Simulation summary

According to PBEsol on r2SCAN geometries, Al on Cu's site at the coherent twin boundary on (111) in cubic copper [Fm-3m] (remark: not checked against measurements) has a segregation energy at the site closest to the fault plane (negative = bound) of -0.043 eV.